Crystal & Space group & System & Method & Result \\
\hline
Sc6Zn5Sn & Cmmm & (010) surface plane, 14.2 Å thin film & r2SCAN & surface energy per unit area 1.5 J/m² \\
La3Ni & Pnma & (100) surface, 7.0 Å film & AM05 & WF 2.0 eV \\
Zr2TiN & Immm & - & HSE06 & DOS near EF (about ±0.2 eV) 0.375 states/eV per atom; average Fermi velocity 4.586 10⁵ m/s \\
ScMoB2 & Amm2 & (010) surface plane, 9.7 Å thin film & MVS & WF 3.7 eV \\